{"formula": "NiPtGe", "sg": "P4/nmm, No. 129", "xc": "DFT (r2SCAN)", "mass per unit volume [g/cm^3]": 13.31, "decomposition energy (negative if stable) [meV atom⁻¹]": -15, "energy of cohesion [eV/atom]": 5.11, "total DOS at the Fermi energy [per eV per atom]": 0.13}
{"formula": "Li3AlF6", "sg": "R3", "xc": "BEEF-vdW", "mass per unit volume [g/cm^3]": 2.71}
{"formula": "Nb2Bi", "sg": "P4/nmm, No. 129", "xc": "DFT (r2SCAN)", "mass per unit volume [g/cm^3]": 9.51, "energy of cohesion [eV/atom]": 5.08, "total DOS at the Fermi energy [per eV per atom]": 0.673}
{"formula": "LiAlSe2", "sg": "Pna2_1, No. 33", "xc": "DFT (r2SCAN)", "mass per unit volume [g/cm^3]": 3.42, "decomposition energy (negative if stable) [meV atom⁻¹]": -101, "energy of cohesion [eV/atom]": 3.82}
{"formula": "LiIn2SbSe2", "sg": "I-4m2, No. 119", "xc": "r2SCAN+rVV10", "mass per unit volume [g/cm^3]": 5.00, "decomposition energy (negative if stable) [meV atom⁻¹]": 44, "energy of cohesion [eV/atom]": 3.23}
{"formula": "BNH2", "sg": "P3m1, No. 156", "xc": "r2SCAN+D4", "mass per unit volume [g/cm^3]": 1.83, "decomposition energy (negative if stable) [meV atom⁻¹]": 43, "measured": "BNH2 (tetragonal, P41212): density = 1.115 g/cm³ (115 K, calculated from lattice parameters)"}
{"formula": "CaNb2O4", "sg": "Pbcm", "xc": "DFT (r2SCAN)", "mass per unit volume [g/cm^3]": 5.47, "decomposition energy (negative if stable) [meV atom⁻¹]": 17, "energy of cohesion [eV/atom]": 6.67}
{"formula": "AgSn5As3P", "sg": "R3m, No. 160", "xc": "r2SCAN+rVV10", "mass per unit volume [g/cm^3]": 6.86, "decomposition energy (negative if stable) [meV atom⁻¹]": 49, "energy of cohesion [eV/atom]": 3.33, "total DOS at the Fermi energy [per eV per atom]": 0.35}
{"formula": "NaSmSe2", "sg": "R-3m, No. 166", "xc": "r2SCAN+rVV10", "mass per unit volume [g/cm^3]": 5.26, "decomposition energy (negative if stable) [meV atom⁻¹]": -117}
{"formula": "CClOF3", "sg": "Cm, No. 8", "xc": "rev-vdW-DF2", "mass per unit volume [g/cm^3]": 1.80, "decomposition energy (negative if stable) [meV atom⁻¹]": 137}
{"formula": "LiZn3", "sg": "P6_3/mmc, No. 194", "xc": "DFT (r2SCAN)", "mass per unit volume [g/cm^3]": 6.11, "decomposition energy (negative if stable) [meV atom⁻¹]": 1, "total DOS at the Fermi energy [per eV per atom]": 0.20}
{"formula": "ZnFe2GeO6", "sg": "R3", "xc": "r2SCAN+U", "mass per unit volume [g/cm^3]": 5.73, "decomposition energy (negative if stable) [meV atom⁻¹]": 29}
{"formula": "Ca2PbBr6", "sg": "P-31m, No. 162", "xc": "r2SCAN+rVV10", "mass per unit volume [g/cm^3]": 4.24, "decomposition energy (negative if stable) [meV atom⁻¹]": 23, "energy of cohesion [eV/atom]": 3.69}
{"formula": "SrTiCl6", "sg": "P-1", "xc": "r2SCAN+rVV10", "mass per unit volume [g/cm^3]": 2.70, "decomposition energy (negative if stable) [meV atom⁻¹]": 37, "energy of cohesion [eV/atom]": 4.09}
{"formula": "LiTaF6", "sg": "R-3, No. 148", "xc": "DFT (r2SCAN)", "mass per unit volume [g/cm^3]": 4.69, "decomposition energy (negative if stable) [meV atom⁻¹]": -75, "energy of cohesion [eV/atom]": 5.34}
{"formula": "cubic BaPbO3", "sg": "Pm-3m, No. 221", "xc": "DFT (r2SCAN)", "mass per unit volume [g/cm^3]": 8.24, "decomposition energy (negative if stable) [meV atom⁻¹]": 19, "energy of cohesion [eV/atom]": 4.57, "total DOS at the Fermi energy [per eV per atom]": 0.10, "measured": "density = 8.3 g/cm³ (perovskite)"}
{"formula": "Ba2ZrO3F2", "sg": "I-4m2, No. 119", "xc": "r2SCAN+rVV10", "mass per unit volume [g/cm^3]": 5.55, "decomposition energy (negative if stable) [meV atom⁻¹]": 316, "energy of cohesion [eV/atom]": 6.15}
{"formula": "Ba8Zr3O14", "sg": "P2/c, No. 13", "xc": "DFT (r2SCAN)", "mass per unit volume [g/cm^3]": 5.91, "decomposition energy (negative if stable) [meV atom⁻¹]": 35, "energy of cohesion [eV/atom]": 6.17}
{"formula": "Pd2PtH2", "sg": "Imm2, No. 44", "xc": "DFT (r2SCAN)", "mass per unit volume [g/cm^3]": 12.96, "decomposition energy (negative if stable) [meV atom⁻¹]": 26, "energy of cohesion [eV/atom]": 3.77, "total DOS at the Fermi energy [per eV per atom]": 0.239}
{"formula": "Na3VS4", "sg": "P-42_1c, No. 114", "xc": "r2SCAN+rVV10", "mass per unit volume [g/cm^3]": 2.41, "decomposition energy (negative if stable) [meV atom⁻¹]": 19, "energy of cohesion [eV/atom]": 3.80}
{"formula": "Li8BaZn", "sg": "P-6, No. 174", "xc": "DFT-PBEsol", "mass per unit volume [g/cm^3]": 1.80, "total DOS at the Fermi energy [per eV per atom]": 0.63}
{"formula": "Ta4PTe4", "sg": "Pmmn, No. 59", "xc": "r2SCAN+rVV10", "mass per unit volume [g/cm^3]": 9.46, "decomposition energy (negative if stable) [meV atom⁻¹]": 437, "energy of cohesion [eV/atom]": 5.34, "total DOS at the Fermi energy [per eV per atom]": 0.52}
{"formula": "TiOBr", "sg": "Pmmn, No. 59", "xc": "rev-vdW-DF2", "mass per unit volume [g/cm^3]": 4.43, "decomposition energy (negative if stable) [meV atom⁻¹]": 31, "total DOS at the Fermi energy [per eV per atom]": 0.61, "measured": "density = 4.22 g/cm³ (293 K, pycnometry)"}
{"formula": "BaHgSe2", "sg": "Cmc21", "xc": "vdW-DF-cx", "mass per unit volume [g/cm^3]": 6.88, "decomposition energy (negative if stable) [meV atom⁻¹]": 17}